alpha-WC, -3% biaxial strain parallel to (0001), zero out-of-plane strain
functional: PBEsol+SOC
density of electronic states g(E) within roughly 0.2 eV on either side of the Fermi level: 0.138 states/eV per atom

ordered NiAs0.5Sb0.5 [P-6m2, hexagonal], uniaxial strain ε = +3% along [11-20]
functional: PBEsol
density of electronic states g(E) within roughly 0.2 eV on either side of the Fermi level: 0.565 states/eV per atom
Fermi-surface average of vF: 5.582 10⁵ m/s
strain energy per atom: 5.594 meV/atom
uniaxial stress (+ tensile, − compressive): 3.777 GPa

hexagonal close-packed Tm, uniaxial strain ε = -3% along [11-20]
functional: PBEsol
remark: doubtful
density of electronic states g(E) within roughly 0.2 eV on either side of the Fermi level: 8.644 states/eV per atom
strain energy per atom: 3.101 meV/atom

FeNiSi4 [R-3m, rhombohedral]
functional: r2SCAN+rVV10
density of electronic states g(E) within roughly 0.2 eV on either side of the Fermi level: 0.386 states/eV per atom

Ta2NbSi6 [C222, orthorhombic], -3% biaxial strain parallel to (001)
functional: r2SCAN
density of electronic states g(E) within roughly 0.2 eV on either side of the Fermi level: 0.385 states/eV per atom
strain energy per atom: 38.51 meV/atom
average of the two in-plane principal stresses (tension taken as positive): -14.59 GPa

Cd2Cu3S3Se2 [R3m, rhombohedral]
functional: PBEsol
density of electronic states g(E) within roughly 0.2 eV on either side of the Fermi level: 0.584 states/eV per atom

GaBSb2 [R3m, rhombohedral]
functional: PBE
density of electronic states g(E) within roughly 0.2 eV on either side of the Fermi level: 0.059 states/eV per atom

LaFeZn2 [P4/mmm]
functional: RPBE
remark: not the ground state; doubtful
density of electronic states g(E) within roughly 0.2 eV on either side of the Fermi level: 1.049 states/eV per atom